Task: estimate the r²SCAN+U result for cubic Hg2Ni3TeO8 [P4332, #212] (temperature: 300).
Answer: four-phonon contribution to the total scattering rate of heat-carrying phonons at 300 K (BTE, r2SCAN+U) 14.6 % and r2SCAN+U BTE phonon MFP at 50% thermal conductivity accumulation at 300 K 3.1 nm

Task: estimate the r²SCAN+U result for monoclinic nickel dichromate [P21/c, #14] (temperature: 300).
Answer: four-phonon contribution to the total scattering rate of heat-carrying phonons at 300 K (BTE, r2SCAN+U) 20.1 % and r2SCAN+U BTE phonon MFP at 50% thermal conductivity accumulation at 300 K 41.6 nm

Q: What does r²SCAN+U give for monoclinic KGaV2O7 (potassium gallium vanadium oxide) [P21, #4]?
A: The four-phonon contribution to the total scattering rate of heat-carrying phonons at 300 K (BTE, r2SCAN+U) is 28.6 %.

Task: estimate the r²SCAN+U result for rhombohedral FeAuO2 (iron gold oxide) [R-3m, #166] (temperature: 300, grain: 50).
Answer: four-phonon contribution to the total scattering rate of heat-carrying phonons at 300 K (BTE, r2SCAN+U) 17.0 %, r2SCAN+U BTE phonon MFP at 50% thermal conductivity accumulation at 300 K 80.2 nm and r2SCAN+U lattice thermal conductivity at 300 K for a grain size of 50 nm, normalized to the bulk value 42 %

Q: What does r²SCAN+U give for monoclinic CdZn3Ni4Pd2Pt2O16 [C2, #5] (temperature: 300, grain: 50)?
A: The four-phonon contribution to the total scattering rate of heat-carrying phonons at 300 K (BTE, r2SCAN+U) is 3.5 %, the r2SCAN+U BTE phonon MFP at 50% thermal conductivity accumulation at 300 K is 212.9 nm and the r2SCAN+U lattice thermal conductivity at 300 K for a grain size of 50 nm, normalized to the bulk value is 27 %.

Task: estimate the r²SCAN+U result for cubic Rb2MgMnF6 (rubidium magnesium manganese fluoride) [Fm-3m, #225] (temperature: 300).
Answer: four-phonon contribution to the total scattering rate of heat-carrying phonons at 300 K (BTE, r2SCAN+U) 13.2 % and r2SCAN+U BTE phonon MFP at 50% thermal conductivity accumulation at 300 K 10.8 nm

Q: What does r²SCAN+U give for Ba2CuWO6 [I4/mmm] (temperature: 300)?
A: The four-phonon contribution to the total scattering rate of heat-carrying phonons at 300 K (BTE, r2SCAN+U) is 10.8 % and the r2SCAN+U BTE phonon MFP at 50% thermal conductivity accumulation at 300 K is 16.5 nm.

Task: estimate the r²SCAN+U result for monoclinic vanadyl sulfate [C2, #5] (temperature: 300).
Answer: four-phonon contribution to the total scattering rate of heat-carrying phonons at 300 K (BTE, r2SCAN+U) 12.5 % and r2SCAN+U BTE phonon MFP at 50% thermal conductivity accumulation at 300 K 39.3 nm

Q: What does r²SCAN+U give for tetragonal CuPdO2 (copper palladium oxide) [P42/mmc, #131] (temperature: 300)?
A: The four-phonon contribution to the total scattering rate of heat-carrying phonons at 300 K (BTE, r2SCAN+U) is 8.9 %, the r2SCAN+U BTE phonon MFP at 50% thermal conductivity accumulation at 300 K is 157.9 nm and the gain in phonon thermal conductivity at 300 K with a single isotope per element (r2SCAN with a Hubbard U) is 5.8 %.

Task: estimate the r²SCAN+U result for Co3Mn7O11 [P21] (temperature: 300).
Answer: four-phonon contribution to the total scattering rate of heat-carrying phonons at 300 K (BTE, r2SCAN+U) 6.9 % and r2SCAN+U BTE phonon MFP at 50% thermal conductivity accumulation at 300 K 25.3 nm

Q: What does r²SCAN+U give for trigonal NiAs2O6 [P-31m, #162] (temperature: 300)?
A: The four-phonon contribution to the total scattering rate of heat-carrying phonons at 300 K (BTE, r2SCAN+U) is 3.8 % and the r2SCAN+U BTE phonon MFP at 50% thermal conductivity accumulation at 300 K is 60.1 nm.

Task: estimate the r²SCAN+U result for trirutile Ta2VO6 (temperature: 300, grain: 50).
Answer: four-phonon contribution to the total scattering rate of heat-carrying phonons at 300 K (BTE, r2SCAN+U) 10.8 %, r2SCAN+U BTE phonon MFP at 50% thermal conductivity accumulation at 300 K 43.2 nm and r2SCAN+U lattice thermal conductivity at 300 K for a grain size of 50 nm, normalized to the bulk value 54 %

Q: What does r²SCAN+U give for orthorhombic Pt2TiO6 (platinum titanium oxide) [Pnma, #62]?
A: The four-phonon contribution to the total scattering rate of heat-carrying phonons at 300 K (BTE, r2SCAN+U) is 2.9 % and the κ_lat/α_linear (300 K, r2SCAN+U) is 5.96 MW/m.

Task: estimate the r²SCAN+U result for trigonal KCoMn2O6 (potassium cobalt manganese oxide) [P-31m, #162] (temperature: 300).
Answer: four-phonon contribution to the total scattering rate of heat-carrying phonons at 300 K (BTE, r2SCAN+U) 10.5 % and r2SCAN+U BTE phonon MFP at 50% thermal conductivity accumulation at 300 K 32.6 nm

Q: What does r²SCAN+U give for monoclinic NaCa2Ni2V2O8(AsO4) [P21/c, #14] (temperature: 300)?
A: The four-phonon contribution to the total scattering rate of heat-carrying phonons at 300 K (BTE, r2SCAN+U) is 17.4 % and the r2SCAN+U BTE phonon MFP at 50% thermal conductivity accumulation at 300 K is 11.2 nm.

Task: estimate the r²SCAN+U result for Ta2V4O9 [P-3c1] (temperature: 300, grain: 50).
Answer: four-phonon contribution to the total scattering rate of heat-carrying phonons at 300 K (BTE, r2SCAN+U) 4.4 %, r2SCAN+U BTE phonon MFP at 50% thermal conductivity accumulation at 300 K 137.0 nm and r2SCAN+U lattice thermal conductivity at 300 K for a grain size of 50 nm, normalized to the bulk value 35 %

Task: estimate the r²SCAN+U result for FeAsO4 [Cmmm] (temperature: 300).
Answer: four-phonon contribution to the total scattering rate of heat-carrying phonons at 300 K (BTE, r2SCAN+U) 6.2 % and r2SCAN+U BTE phonon MFP at 50% thermal conductivity accumulation at 300 K 42.5 nm

Task: estimate the r²SCAN+U result for langbeinite-type Cs2Ni2Mo3O12 (temperature: 300).
Answer: four-phonon contribution to the total scattering rate of heat-carrying phonons at 300 K (BTE, r2SCAN+U) 24.0 % and r2SCAN+U BTE phonon MFP at 50% thermal conductivity accumulation at 300 K 21.6 nm

Task: estimate the r²SCAN+U result for cubic CaCu3O4 (calcium copper oxide) [Pm-3n, #223] (temperature: 300, grain: 50).
Answer: four-phonon contribution to the total scattering rate of heat-carrying phonons at 300 K (BTE, r2SCAN+U) 4.3 %, r2SCAN+U BTE phonon MFP at 50% thermal conductivity accumulation at 300 K 57.5 nm and r2SCAN+U lattice thermal conductivity at 300 K for a grain size of 50 nm, normalized to the bulk value 51 %

Task: estimate the r²SCAN+U result for CuPtO2 [Pmna] (temperature: 300).
Answer: four-phonon contribution to the total scattering rate of heat-carrying phonons at 300 K (BTE, r2SCAN+U) 13.7 %, r2SCAN+U BTE phonon MFP at 50% thermal conductivity accumulation at 300 K 193.9 nm and gain in phonon thermal conductivity at 300 K with a single isotope per element (r2SCAN with a Hubbard U) 2.3 %

Task: estimate the r²SCAN+U result for rhombohedral ordered W0.5Mo1.5O3 [R3, #146] (temperature: 300).
Answer: four-phonon contribution to the total scattering rate of heat-carrying phonons at 300 K (BTE, r2SCAN+U) 2.0 %, r2SCAN+U BTE phonon MFP at 50% thermal conductivity accumulation at 300 K 96.3 nm and gain in phonon thermal conductivity at 300 K with a single isotope per element (r2SCAN with a Hubbard U) 2.0 %

Task: estimate the r²SCAN+U result for monoclinic MgRh2TiO6 (magnesium rhodium titanium oxide) [Pc, #7].
Answer: four-phonon contribution to the total scattering rate of heat-carrying phonons at 300 K (BTE, r2SCAN+U) 3.5 % and κ_lat/α_linear (300 K, r2SCAN+U) 2.02 MW/m

Q: What does r²SCAN+U give for CdMnIn4O8 [F-43m] (temperature: 300, grain: 50)?
A: The four-phonon contribution to the total scattering rate of heat-carrying phonons at 300 K (BTE, r2SCAN+U) is 4.3 %, the r2SCAN+U BTE phonon MFP at 50% thermal conductivity accumulation at 300 K is 150.4 nm and the r2SCAN+U lattice thermal conductivity at 300 K for a grain size of 50 nm, normalized to the bulk value is 34 %.

Task: estimate the r²SCAN+U result for cubic Cu3WO6 (copper tungsten oxide) [Pa-3, #205] (temperature: 300).
Answer: four-phonon contribution to the total scattering rate of heat-carrying phonons at 300 K (BTE, r2SCAN+U) 14.0 % and r2SCAN+U BTE phonon MFP at 50% thermal conductivity accumulation at 300 K 42.1 nm

Task: estimate the r²SCAN+U result for Mg7NiO8 [P4/mmm] (temperature: 300, grain: 20).
Answer: four-phonon contribution to the total scattering rate of heat-carrying phonons at 300 K (BTE, r2SCAN+U) 6.1 % and r2SCAN+U BTE phonon MFP at 50% thermal conductivity accumulation at 300 K 74.6 nm

Q: What does r²SCAN+U give for tetragonal LiFe2CrRh2O8 [P43212, #96] (temperature: 300, grain: 50)?
A: The four-phonon contribution to the total scattering rate of heat-carrying phonons at 300 K (BTE, r2SCAN+U) is 2.9 %, the r2SCAN+U BTE phonon MFP at 50% thermal conductivity accumulation at 300 K is 262.8 nm and the r2SCAN+U lattice thermal conductivity at 300 K for a grain size of 50 nm, normalized to the bulk value is 23 %.

Q: What does r²SCAN+U give for NaAlCr4O8 [F-43m] (temperature: 300)?
A: The four-phonon contribution to the total scattering rate of heat-carrying phonons at 300 K (BTE, r2SCAN+U) is 3.1 % and the r2SCAN+U BTE phonon MFP at 50% thermal conductivity accumulation at 300 K is 162.9 nm.

Task: estimate the r²SCAN+U result for tetragonal Zn5Ni2O9 (zinc nickel oxide) [I41/acd, #142] (temperature: 300).
Answer: four-phonon contribution to the total scattering rate of heat-carrying phonons at 300 K (BTE, r2SCAN+U) 7.0 % and r2SCAN+U BTE phonon MFP at 50% thermal conductivity accumulation at 300 K 41.7 nm

Task: estimate the r²SCAN+U result for tetragonal WOF2 [I4/m, #87] (temperature: 300).
Answer: four-phonon contribution to the total scattering rate of heat-carrying phonons at 300 K (BTE, r2SCAN+U) 13.2 % and r2SCAN+U BTE phonon MFP at 50% thermal conductivity accumulation at 300 K 17.3 nm

Task: estimate the r²SCAN+U result for Zn2W3O8 [R-3m].
Answer: four-phonon contribution to the total scattering rate of heat-carrying phonons at 300 K (BTE, r2SCAN+U) 4.2 %

Task: estimate the r²SCAN+U result for monoclinic Ca2AgNi2V2O8(AsO4) [P21/c, #14] (temperature: 300).
Answer: four-phonon contribution to the total scattering rate of heat-carrying phonons at 300 K (BTE, r2SCAN+U) 13.0 % and r2SCAN+U BTE phonon MFP at 50% thermal conductivity accumulation at 300 K 6.1 nm

Q: What does r²SCAN+U give for rhombohedral HgNiO2 (mercury nickel oxide) [R-3m, #166] (temperature: 300)?
A: The four-phonon contribution to the total scattering rate of heat-carrying phonons at 300 K (BTE, r2SCAN+U) is 8.9 %, the r2SCAN+U BTE phonon MFP at 50% thermal conductivity accumulation at 300 K is 62.4 nm and the gain in phonon thermal conductivity at 300 K with a single isotope per element (r2SCAN with a Hubbard U) is 2.4 %.